- C in-diffusion saddle point for the Al termination of RuAl(100), 1.4 C atoms per nm², between the lowest-energy surface and subsurface (depth ≤ 2.15 Å) sites: rev-vdW-DF2 largest atomic displacement in the host lattice 1.26 Å, elastic energy of the host crystal 2.19 eV